First-principles data

* Mg solute at the Σ5(210)[001] STGB in bcc W, substituting on the most open W site, one solute atom per 0.90 nm²: r2SCAN (remark: this method missed its lab check) energy change on moving the solute from a substitutional site in bulk W to the segregation site -0.90 eV